Computed values

We ran r2SCAN on B on N's site in wurtzite GaN (P63mc) (charge -1, 1 unpaired electron) and found that its on-site spring constant k_min of boron in the most compliant direction is 15.2 eV/Å², its on-site IFC of B (intermediate axis) is 17.4 eV/Å² and its on-site force constant of B along the stiffest direction is 19.1 eV/Å².
When B on Se's site in zinc-blende ZnSe (F-43m) (charge -1, 2 unpaired electrons) is calculated with PBEsol (remark: its small supercell probably lowers the symmetry; from a small supercell, whose images affect the defect strongly; one k-point may split these falsely by several percent), the on-site spring constant k_min of boron in the most compliant direction is 6.5 eV/Å², the on-site IFC of B (intermediate axis) is 6.6 eV/Å² and the on-site force constant of B along the stiffest direction is 13.0 eV/Å².